First-principles data

Sn at the Σ3 (111)[1-10] symmetric tilt grain boundary in bcc Mo, one solute atom per 0.69 nm² / PBEsol (remark: the same calculation in r2SCAN missed its lab check) / segregation energy from a substitutional site in bulk Mo (negative if bound) (most stable site) -0.99 eV
Ta segregated to the coincidence interface between Mo(110) and TiN(001), Mo replaced by a solute atom 3.2 Å from the interface, coverage one solute per 0.84 nm², 12 and 10 surface cells matched, relative rotation 26.2°, TiN strained -1.9% and -4.1% / r²SCAN (remark: not checked against measurements; an idealized interface, with no sites tried inside the TiN) / segregation energy from a substitutional site in bulk Mo (negative if bound) 0.09 eV
Cl at the Mo(110)/bcc Ta(110) coincidence interface, substituting on the most compressed Mo site, one solute atom per 0.63 nm², matched at 9:8 surface cells, rotated by 19.5°, Ta strained by 1.1% and 1.1% / r²SCAN (remark: not checked against measurements; an idealized interface, with no sites tried inside the Ta; an atom of the conductor has entered the other material) / segregation energy from a substitutional site in bulk Mo (negative if bound) -0.08 eV
interfacial Ru in the Mo(110)/Si3N4(0001) coincidence interface (beta polymorph of Si3N4), A = 1.05 nm² per solute, coincidence lattice of 15:2 surface meshes, azimuthal rotation 19.5°, Si3N4 strained by 3.6% and 1.5% / RPBE (remark: not checked against measurements; an idealized interface, with no sites tried inside the Si3N4) / segregation energy from a substitutional site in bulk Mo (negative if bound) (most stable site) -1.27 eV
Mn-segregated Mo(110)/3C-SiC(111) coincidence interface, Si-terminated, Mo replaced by a solute atom 1.0 Å from the interface, coverage one solute per 0.84 nm², 6 and 5 surface cells matched, relative rotation 19.5°, SiC strained 2.3% and 0.2% / r²SCAN (remark: not checked against measurements; an idealized interface, with no sites tried inside the SiC) / segregation energy from a substitutional site in bulk Mo (negative if bound) -0.25 eV
Mn at the Mo/α-Al2O3 coincidence phase boundary, (110) plane of Mo against the Al-terminated (0001) plane of α-Al2O3, Mo replaced by a solute atom 1.7 Å from the interface, coverage one solute per 0.77 nm², 11 and 4 surface cells matched, relative rotation 7.1°, Al2O3 strained 2.4% and -3.9% / r²SCAN (remark: not checked against measurements; an idealized interface, with no sites tried inside the Al2O3; the cell's two interfaces act on each other across the thin layer) / segregation energy from a substitutional site in bulk Mo (negative if bound) -0.12 eV
Re at the Mo(110)/TaN(0001) coincidence interface with N-terminated WC-type TaN, solute occupying the most compressed Mo site, one per 1.05 nm², surface cells matched 15:14, rotated by 0.4°, TaN strained 1.4% and -0.7% / r²SCAN (remark: not checked against measurements; an idealized interface, with no sites tried inside the TaN) / segregation energy from a substitutional site in bulk Mo (negative if bound) 0.59 eV
Mg segregant at the O-terminated Mo(110)/SiO2(0001) coincidence interface (SiO2 as α-quartz), A = 1.19 nm² per solute, coincidence lattice of 17:6 surface meshes, azimuthal rotation 4.7°, SiO2 strained by -0.9% and -4.3% / RPBE (remark: not checked against measurements; an idealized interface, with no sites tried inside the SiO2; the partner has distorted) / segregation energy from a substitutional site in bulk Mo (negative if bound) (most stable site) -1.67 eV
interfacial Ti at coincident Mo(110)/w-AlN(000-1) (N-terminated), solute occupying the most compressed Mo site, one per 0.84 nm², surface cells matched 6:5, rotated by 19.5°, AlN strained 1.4% and -0.6% / r²SCAN (remark: not checked against measurements; an idealized interface, with no sites tried inside the AlN) / segregation energy from a substitutional site in bulk Mo (negative if bound) -0.39 eV